Calculated properties

CuPtY (No. 63) was studied in r2SCAN, where its nearest neighbours (Pt–Cu) equals 2.67 Å and its nearest neighbours (Y–Pt) equals 2.88 Å.

Within r2SCAN, SnMg4Ba2Ge3 (No. 115) is found to have an interband ε2 (0.5 eV) of 23, an interband ε2 (0.75 eV) of 7.9, an interband ε2 (1 eV) of 4.7, an interband ε2 (1.25 eV) of 5.1, an interband ε2 (1.5 eV) of 6.9 and an interband ε2 (2 eV) of 12.

Within r2SCAN, In6ScLa5 (No. 71) is found to have a permittivity at 633 nm (ε1) of -2.5 and a permittivity at 633 nm (ε2) of 23.

Within r2SCAN, TiPuCa2N4 (No. 10) is found to have a nearest neighbours (Ti–N) of 2.13 Å, a nearest neighbours (Pu–N) of 2.28 Å and a nearest neighbours (Ca–N) of 2.44 Å.

La2N (No. 166) was studied in r2SCAN+rVV10, where its reflectance (450 nm) equals 26 %, its reflectance (550 nm) equals 42 %, its reflectance (633 nm) equals 57 % and its reflectance (650 nm) equals 57 %.

Rh3La2 (No. 43) was studied in r2SCAN, where its resistivity times mean free path along worst axis equals 35.9 ×10⁻¹⁶ Ω m².

Within r2SCAN, Sc3IrZn2 (Cmmm) is found to have a formation energy of -0.67 eV/atom.

K2RaBr6 (P-1) was studied in r2SCAN+rVV10, where its hole mass (at 3° from a) equals 1.6 m_e, its hole mass (at 18° from b) equals 14 m_e and its hole mass (at 14° from the normal to the ab plane) equals 38 m_e.

ScCe3Tl3S8 (No. 166) was studied in r2SCAN+rVV10, where its net magnetic moment equals 0.00 μB/atom.

CuK3O3 (No. 2) was studied in r2SCAN shifted to the HSE06 gap, where its refractive index at long wavelengths equals 1.92, its electronic permittivity equals 3.70, its refractive index at 589 nm equals 2.09, its birefringence at long wavelengths equals 0.494, its birefringence at 589 nm equals 0.787 and its onset of direct absorption at 1 per μm equals 2.73 eV.

VTaBaO6 (No. 143) was studied in r2SCAN, where its distance to the next valence band equals 0.14 eV.

C14H16N2 (No. 14) was studied in r2SCAN+rVV10, where its bulk modulus equals 13 GPa.

Within r2SCAN, Ga5Mn (No. 140) is found to have a plasma frequency of 3.82 eV, a rms Fermi velocity of 4.45 ×10⁵ m/s, a resistivity times mean free path of 16.6 ×10⁻¹⁶ Ω m², a lowest plasma frequency of 3.65 eV, a highest plasma frequency of 4.14 eV and a resistivity times mean free path along best axis of 15.5 ×10⁻¹⁶ Ω m².

Within r2SCAN+rVV10 shifted to the HSE06 gap, PdAg2Rb2Cl6 (No. 12) is found to have a refractive index at 589 nm (at 38° from a) of 1.79, a refractive index at 589 nm (along b) of 1.99 and a refractive index at 589 nm (at 46° from c) of 2.02.

Within r2SCAN+rVV10, AcHI (No. 166) is found to have a formation energy of -1.21 eV/atom.

Within r2SCAN, the 119Sn Mössbauer spectrum of Ni2IrSn (P4/mmm) is found to have an isomer shift against CaSnO3 or SnO2 (Sn) of 1.29 mm/s, a quadrupole splitting (Sn) of -0.59 mm/s, a field gradient Vzz (Sn) of 7.18 ×10²¹ V/m² and a field gradient's asymmetry (Sn) of 0.00.